Calculated properties

orthorhombic Sc₂Al₂B₃N₇ (space group Imm2) by GGA-PBEsol -> direction-averaged hole mass mh (harmonic mean) 1.457 m_0
orthorhombic Ba₂In₂O₅ (space group Ima2), (001) in-plane biaxial strain of +1% by r²SCAN (remark: doubtful) -> direction-averaged hole mass mh (harmonic mean) 0.737 m_0
NiAs-type MgTe (space group P63/mmc), +1.5% biaxial strain in the (0001) plane by LDA -> direction-averaged hole mass mh (harmonic mean) 0.257 m_0, strain energy 3.783 meV atom⁻¹, direction-averaged in-plane stress σip (positive for tension) 1.548 GPa
monoclinic C₅H₈Se₃ (space group C2/c) by LDA -> direction-averaged hole mass mh (harmonic mean) 2.182 m_0
rhombohedral ordered Sn₀.₁₂₅Si₀.₈₇₅C (space group R3m) by r²SCAN -> direction-averaged hole mass mh (harmonic mean) 0.605 m_0
Cs2PbF2Br4 (space group I4/mmm) by PBEsol+D3 (remark: doubtful) -> direction-averaged hole mass mh (harmonic mean) 0.938 m_0
NaCl, (110) plane strained biaxially by +2.25%, remaining dimensions unchanged by LDA -> direction-averaged hole mass mh (harmonic mean) 1.320 m_0, strain energy 4.785 meV atom⁻¹, direction-averaged in-plane stress σip (positive for tension) 1.536 GPa
cubic LiHfCoGe (space group F4̄3m) by GGA-PBEsol -> direction-averaged hole mass mh (harmonic mean) 1.177 m_0, modulus of rigidity (Hill average) 89.67 GPa, E_Hill 224.2 GPa, C11 242.7 GPa, C12 102.9 GPa
Sc6WO12 (space group R-3), -2.4% biaxial strain in the (0001) plane by GGA-PBEsol -> direction-averaged hole mass mh (harmonic mean) 1.195 m_0, direction-averaged in-plane stress σip (positive for tension) -8.559 GPa
orthorhombic Cl (space group Cmce), P = 1.5 GPa by r²SCAN (remark: doubtful) -> direction-averaged hole mass mh (harmonic mean) 5.078 m_0
ScO2 (space group C2/m), +2.4% biaxial strain in the (001) plane by BLYP -> direction-averaged hole mass mh (harmonic mean) 1.624 m_0
monoclinic Mg₂Cd₂HgTe₅ (space group Cm) by r²SCAN -> direction-averaged hole mass mh (harmonic mean) 0.297 m_0
GeSi13 (space group Cm), at 1.5 GPa by GGA-PBEsol -> direction-averaged hole mass mh (harmonic mean) 0.213 m_0
LaLuO3 (space group P3m1), +1.6% biaxial strain in the (11-20) plane by vdW-DF-C09 -> direction-averaged hole mass mh (harmonic mean) 1.082 m_0
monoclinic MgGe₂Sn₂O₅ (space group Cm) by AM05 (remark: doubtful: the cell's symmetry or starting geometry may have kept it from a lower structure) -> direction-averaged hole mass mh (harmonic mean) 1.518 m_0
SrLa2Te2F4 (space group I4/mmm), +2% uniaxial strain along [001] by GGA-PBEsol -> direction-averaged hole mass mh (harmonic mean) 0.414 m_0, strain energy 1.616 meV atom⁻¹, σ_uniaxial (tensile > 0) 1.364 GPa